Calculated properties

According to HSE06, neutral manganese on the strontium site (Mn_Sr) in tetragonal strontium calcium manganese oxide (SrCaMnO4) (I4mm, No. 107) (28-atom cell, chemical potentials of the pure elements) (remark: doubtful: it includes the strain energy of another functional's geometry) has a defect formation energy of 3.28 eV.

At the r2SCAN level, neutral rhodium on the germanium site (Rh_Ge) in trigonal rhodium aluminum germanide (RhAl6Ge2) (P31m, No. 157) (54-atom cell, chemical potentials of the pure elements) shows a defect formation energy of -2.50 eV.

According to PBEsol, a neutral missing sulfur atom (v_S) (site 8 of 8) in monoclinic magnesium cadmium zinc sulfide (Mg3CdZn4S8) (Cm, No. 8) (32-atom cell, chemical potentials of the pure elements) has a defect formation energy of 3.18 eV.

According to HSE06, a neutral missing zinc atom (v_Zn) (site 4 of 4) in trigonal intermetallic YSc3Zn8 (P3m1, No. 156) (36-atom cell, chemical potentials of the pure elements) (remark: doubtful: it includes the strain energy of another functional's geometry) has a defect formation energy of 1.48 eV.

According to PBEsol, a neutral Ga vacancy (next to 1 Ga and 3 P) in Ga3P2As (C2/m) (36-atom cell, from the pure elements) has a defect formation energy of 2.92 eV.

According to r2SCAN, a neutral missing copper atom (v_Cu) (next to 1 Au, 1 Cu and 6 Sn) in trigonal intermetallic AuCuSn2 (P-3m1, No. 164) (36-atom cell, chemical potentials of the pure elements) has a defect formation energy of 0.34 eV.

At the PET-MAD-S 1.6 (machine-learned potential) level, a neutral Ag interstitial in CaPd2Ag4 (I4/mmm) (28-atom cell, from the pure elements) shows a defect formation energy of 2.39 eV.

At the HSE06 level, a neutral missing tungsten atom (v_W) (next to 8 Ta) in tetragonal intermetallic Ta4W3 (I4/mmm, No. 139) (supercell of 35 atoms, under tungsten-rich conditions) (remark: doubtful: it includes the strain energy of another functional's geometry) shows a defect formation energy of 2.97 eV.

According to HSE06, a neutral missing indium atom (v_In) in tetragonal nickel indium telluride (Ni5InTe) (P4/mmm, No. 123) (28-atom cell, chemical potentials of the pure elements) (remark: doubtful: it includes the strain energy of another functional's geometry) has a defect formation energy of 2.88 eV.

According to r²SCAN+D3(BJ)-ATM, the neutral hydrogen interstitial (H_i) in monoclinic In4PAs3 (Pm, No. 6) (32-atom cell, chemical potentials of the pure elements) (remark: doubtful) has a defect formation energy of 1.45 eV.

At the PBEsol level, a neutral missing carbon atom (v_C) in trigonal Nb4MoCN4 (P3m1, No. 156) (40-atom cell, chemical potentials of the pure elements) shows a defect formation energy of 2.89 eV.

At the HSE06 level, a neutral missing scandium atom (v_Sc) in tetragonal calcium scandium antimonide (CaScSb) (P4/nmm, No. 129) (24-atom cell, chemical potentials of the pure elements) (remark: doubtful: it includes the strain energy of another functional's geometry) shows a defect formation energy of 1.17 eV.

At the PBEsol level, the neutral nitrogen interstitial (N_i) in tetragonal intermetallic Ir3CuAl4 (P4/mmm, No. 123) (32-atom cell, chemical potentials of the pure elements) shows a defect formation energy of 0.72 eV.

At the optB88-vdW level, a neutral Ba vacancy in BaY3Ru (P63/mmc) (30-atom cell, from the pure elements) (remark: doubtful: it includes the strain energy of another functional's geometry) shows a defect formation energy of 1.62 eV.

At the HSE06 level, the neutral lithium interstitial (Li_i) in tetragonal gold gallium telluride (AuGa5Te8) (P-42m, No. 111) (28-atom cell, chemical potentials of the pure elements) (remark: doubtful: it includes the strain energy of another functional's geometry) shows a defect formation energy of -0.41 eV.

At the r2SCAN level, a neutral missing indium atom (v_In) (site 2 of 3) in tetragonal intermetallic Ca2In8Ga (P4/mmm, No. 123) (33-atom cell, chemical potentials of the pure elements) shows a defect formation energy of 0.77 eV.